Simulation summary

Within r2SCAN, Nb4Co6SiGe (P-6m2, #187) (superlattice, 2/2 stacking) is found to have a density of 8.973 g/cm³, a mean distance to the nearest neighbour of 2.471 Å, a lattice constant a of 4.836 Å, a lattice constant c of 15.10 Å, a mean distance from Si to its 6 nearest neighbours of 2.340 Å and a mean distance from Ge to its 6 nearest neighbours of 2.396 Å.

Within PBEsol, V3Cr3Au2 (R32) (1 + 1 superlattice) (remark: doubtful) is found to have a density of 10.97 g/cm³, a mean distance to the nearest neighbour of 2.434 Å, a lattice constant a of 6.709 Å, a mean distance from V to its 14 nearest neighbours of 2.759 Å and a mean distance from Cr to its 14 nearest neighbours of 2.749 Å.

Within r2SCAN, ordered Pd3Al0.5In0.5 (R-3m, #166) (superlattice, 2/2 stacking) is found to have a density of 10.61 g/cm³, a mean distance to the nearest neighbour of 2.730 Å, a lattice constant a of 5.577 Å, a lattice constant c of 27.20 Å, a mean distance from In to its 12 nearest neighbours of 2.812 Å and a mean distance from Al to its 12 nearest neighbours of 2.757 Å.

MgTaPtAu intermetallic (P4/mmm, #123) (superlattice, 2/2 stacking) was studied in r2SCAN, where its density equals 14.97 g/cm³, its mean distance to the nearest neighbour equals 2.808 Å, its lattice constant a equals 2.939 Å, its lattice constant c equals 15.34 Å, its mean distance from Pt to its 12 nearest neighbours equals 2.839 Å and its mean distance from Au to its 12 nearest neighbours equals 2.891 Å.

Within r2SCAN, TiNbPt2Si2 (titanium niobium platinum silicide) (Pmc21, #26) (superlattice, 1/1 stacking) is found to have a density of 10.85 g/cm³, a mean distance to the nearest neighbour of 2.476 Å, a lattice constant a of 3.803 Å, a lattice constant b of 7.374 Å, a lattice constant c of 6.406 Å and a mean distance from Ti to its 15 nearest neighbours of 2.957 Å.

NbMoWAl intermetallic (P4/mmm, #123) (superlattice, 2/2 stacking) was studied in r2SCAN, where its density equals 10.36 g/cm³.

Within r2SCAN, BaAg2SbAs (I4mm, #107) (superlattice, 1/1 stacking) is found to have a density of 7.124 g/cm³, a mean distance to the nearest neighbour of 2.926 Å, a lattice constant a of 4.700 Å, a lattice constant c of 11.60 Å, a mean distance from Sb to its 5 nearest neighbours of 2.823 Å and a mean distance from As to its 5 nearest neighbours of 2.760 Å.

KEuO2 (potassium europium oxide) (R-3m, #166) was studied in PBEsol, where its density equals 5.605 g/cm³, its mean distance to the nearest neighbour equals 2.456 Å, its lattice constant a equals 3.523 Å, its lattice constant c equals 18.45 Å and its mean distance from K to its 6 nearest neighbours equals 2.789 Å. Experimentally, it has a density of 5.47 g/cm³ (α-NaFeO2 type, powder, directly measured, not X-ray density) and a = 3.53, c = 18.58 Å (α-NaFeO2 type, X-ray powder diffraction).

Within r2SCAN, Ni3Sb (nickel antimonide) (Pm-3m, #221) is found to have a density of 9.819 g/cm³, a mean distance to the nearest neighbour of 2.611 Å, a lattice constant a of 3.693 Å and a mean distance from Sb to its 12 nearest neighbours of 2.611 Å.

Within PBEsol, FeCoGaGe (iron cobalt gallium germanide) (P4/nmm, #129) (superlattice, 1/1 stacking) is found to have a density of 9.160 g/cm³, a mean distance to the nearest neighbour of 2.464 Å, a lattice constant a of 4.052 Å, a lattice constant c of 5.679 Å, a mean distance from Co to its 8 nearest neighbours of 2.483 Å and a mean distance from Fe to its 8 nearest neighbours of 2.465 Å.

Within PBEsol, NiZr (P21/m) is found to have a density of 7.704 g/cm³, a mean distance to the nearest neighbour of 2.618 Å, a lattice constant a of 3.256 Å, a lattice constant b of 4.021 Å, a lattice constant c of 5.190 Å and a β of the conventional cell of 108.0 °.

Within r2SCAN, BaAg2ZnGe (barium silver zinc germanide) (Imm2, #44) is found to have a density of 7.031 g/cm³, a mean distance to the nearest neighbour of 2.805 Å, a lattice constant a of 4.592 Å, a lattice constant b of 4.700 Å, a lattice constant c of 10.75 Å and a mean distance from Ge to its 4 nearest neighbours of 2.690 Å.